First-principles data

Formula, Symmetry, Case, Method, Remark, Result
bare Mo(110), -, "reaction [C6H5N]H* + Mo(NMe2)4 → [C6H5N]Mo(NMe2)3* + HNMe2 (Mo(NMe2)4 = tetrakis(dimethylamido)molybdenum) at a full inhibitor layer of aniline (bound by aniline → C6H6N* + ½ H2; 2.6 per nm²), less one molecule per cell,, 1.54 nm² cell, gas at 10 Pa", transition-state theory on r2SCAN+rVV10, not checked against measurements; an unconfirmed saddle; its electronic state is in doubt; with estimated vibrations, "base-10 logarithm of the per-site net rate in s⁻¹ at 150 °C, assuming no competing reactions 3.9; base-10 logarithm of the per-site net rate in s⁻¹ at 250 °C, assuming no competing reactions 2.4; base-10 logarithm of the per-site net rate in s⁻¹ at 350 °C, assuming no competing reactions 1.2"
As occupying a single Si vacancy 3.5 Å below the δ-Ni₂Si(100) surface with Ni termination, -, unit cell with b < a < c, RPBE on rescaled rev-vdW-DF2 geometries, the same calculation in rev-vdW-DF2 missed its lab check on pure metals; the clean slab may be magnetic, "substitutional impurity formation energy (μ_As set by gaseous AsH₃ minus 3/2 H₂, μ_Si by bulk solid Si) 0.73 eV"
single Ir atom on freestanding pristine monolayer PtS₂ in the 1T phase, -, -, RPBE on r2SCAN+rVV10 geometries, the same calculation in r2SCAN+rVV10 missed its lab check, "maximum binding energy over all sites, relative to the free atom (positive = bound) 3.90 eV; relative energy of the permeation transition state (reference: isolated atom) -0.80 eV"
"MgO(111) after surface hydroxylation, with 13.1 OH/nm² in bridging positions", -, "C atom (in C2F3O2; bonded to 3 F and C) of the adsorbed product of the step OH* + CF3COOH → O2CCF3* + H2O, coverage 1.09 × 10¹⁴ cm⁻²", HSE06 ΔSCF on r2SCAN+rVV10 geometries, "not checked against measurements; the product may have lower forms; less sure, as electrons probably drifted into a level that the hole pulls down", C 1s binding energy shift relative to C bonded to 3 F and C in gas-phase CF₃COOH -3.14 eV
α-quartz silica, "P3₂21, no. 154", "silicon self-interstitial, charge +1, spin 1/2, about C1 symmetry, nucleus: O with 2 Si at 1.61 to 1.63 Å, 1.61 Å from the atom with the most spin", HSE06, the state is in doubt, ¹⁷O HFC principal value Aii (lowest in magnitude) 5.84 MHz; intermediate-magnitude principal value of the ¹⁷O hyperfine tensor 7.24 MHz; ¹⁷O HFC principal value Aii (greatest in magnitude) -29.3 MHz; core-polarization contribution to the ¹⁷O isotropic hyperfine coupling constant 9.39 MHz
the reaction O3* → O2* + O* on Ir(111) precovered with 9.7 O per nm², -, 1.03 nm² cell, optB88-vdW//rev-vdW-DF2, "the same calculation in rev-vdW-DF2 missed its lab check on clean surfaces' barriers; the layer rearranges into a higher form than its reference, and a lower one may exist; it may split as it lands; the search may have missed a lower arrangement of the layer; the barrier may be too low, as DFT didn't follow the whole path", "ETS − EIS, with the adsorbed reactant as initial state 0.01 eV"
monoclinic hafnia, -, "nitrogen–hydrogen complex (N_O–Hᵢ), O site, CN = 3 (Hf), d_avg = 2.08 Å, M = 1 μB (q = +3), 0 μB (q = +2), metastable at q = +2", HISS, one charge is never the lowest (negative U); it has rearranged away from the named sites; the pair isn't bound at some charges; such values missed their lab check, "vertical PL energy, conduction band electron captured by the defect at q = +3 2.62 eV; vertical optical transition energy for electron ionization at q = +2 5.76 eV"
Gd-doped polar orthorhombic Hf₀.₅Zr₀.₅O₂ (Pca2₁) with Gd on 6.25% of cation sites and charge-compensating vacancies on 1.56% of O sites, -, "at zero stress, single quasirandom Hf₁₅Zr₁₅Gd₂O₆₃ supercell without domain walls, tensor axes: 1 long axis, 3 along P (P = 0 in fluorite)", r2SCAN+rVV10, not checked against measurements, elastic stiffness constant C44 87 GPa; elastic stiffness constant C55 82 GPa; elastic stiffness constant C66 117 GPa
Sn₂Nb, "Fddd, no. 70", r2SCAN-optimized geometry with lattice parameters a < b < c, PBEsol, -, "ρ₀λ product along a (constant mean free path approximation) 22.0 ×10⁻¹⁶ Ω m²; ρλ along the b axis at constant λ 17.2 ×10⁻¹⁶ Ω m²; product of bulk resistivity and electron mean free path for current along c, with constant mean free path 25.3 ×10⁻¹⁶ Ω m²; product of bulk resistivity and electron mean free path ρ0λ (constant λ, conductivity averaged over directions) 20.9 ×10⁻¹⁶ Ω m²"
single layer of NbOI₂-type NbOBr₂, -, "in a form with no polar shift, on the polar form's lattice", HSE06 on r2SCAN+rVV10 geometries, not checked against measurements, total energy minus that of the polar form 66.21 meV per 8-atom cell
L10 ZnPt, -, "J ∥ [001] on (110), single crystal, Fuchs-Sondheimer-type diffuse surfaces with p = 0", r2SCAN + a Boltzmann size-effect model, not checked against measurements; its bulk resistivity comes from a calculation that missed its lab check, "film resistivity ρ at t = 5 nm, T = 295 K 7.41 μΩ-cm; film resistivity ρ at t = 10 nm, T = 295 K 5.32 μΩ-cm; film resistivity ρ at t = 20 nm, T = 295 K 4.04 μΩ-cm"
monoclinic gallium(III) oxide, -, "oxygen self-interstitial, q = -2", r2SCAN, -, mean QTAIM charge q(Ga) of 2 atoms 3.0 Å from the centre of the defect 1.98 e; mean QTAIM charge q(O) of 2 atoms 3.4 Å from the centre of the defect -1.31 e; mean QTAIM charge q(O) of 2 atoms 4.1 Å from the centre of the defect -1.31 e
amorphous In-Ga-Zn oxide (In:Ga:Zn = 1:1:2), -, "Zn atom (bonded to 4 O; to 5 O without the defect; 2.27 Å from the defect) at an O vacancy (charge 0; the missing O was bonded to 1 In and 3 Zn; nearest metals In at 1.6 Å, Zn at 1.8 Å, Zn at 2.3 Å, Zn at 2.4 Å and Ga at 3.6 Å)", r2SCAN, such values missed their lab check; a learned potential made the glass, ⁶⁷Zn quadrupole coupling C_Q (eQV_zz/h) 22.7 MHz; electric field gradient asymmetry parameter 0.18
the gas-phase dissociation Cu(acac)(CNMe)⁻ → Cu(CNMe)⁻ (as loosely held pieces) + acac, -, "CNMe: methyl isocyanide, acac: acetylacetonato", ωB97M-V//ωB97X-D3(BJ), not checked against measurements; the ion is at best metastable; a dipole-bound anion wouldn't show in this basis, dissociation energy (T = 0 K) 3.50 eV
MoSi₂ (molybdenum disilicide), "I4/mmm, no. 139", "free-standing (110) slab, 0.68 nm thick,, [11̄0] transport, 3 ML slab, 300 K", RPBE on rescaled r2SCAN geometries, not checked against measurements, ballistic conductance per unit width at E − EF = -0.2 eV 6.46 G₀/nm; ballistic conductance per unit width at E − EF = -0.1 eV 5.29 G₀/nm; ballistic conductance per unit width at E − EF = +0.1 eV 5.17 G₀/nm; ballistic conductance per unit width at E − EF = +0.2 eV 4.32 G₀/nm
amorphous InGaZnO4, -, "O atom (bonded to 3 In and 1 Ga; 3.11 Å from the defect) at interstitial H (charge +1; as a hydroxyl; nearest metals In at 2.4 Å, In at 2.6 Å, Ga at 2.9 Å, In at 3.0 Å and Ga at 3.1 Å)", r2SCAN, "not checked against measurements; a learned potential made the glass; without the cell's charged background, about 0.2 eV higher per unit of positive charge; with the core hole its sign may differ", "O 1s binding energy shift in the initial-state approximation, relative to the O mean in the pristine film 0.26 eV; initial-state chemical shift of the O 1s XPS binding energy from the same atom's defect-free value 0.01 eV"